First-principles data

SrThBr6 in #51 by r²SCAN+rVV10 (remark: without LO-TO splitting) -> ω_max(Γ) 179 1/cm
Ti2O3(C2O4) in #12 by r²SCAN+rVV10 (remark: without LO-TO splitting) -> ω_max(Γ) 1705 1/cm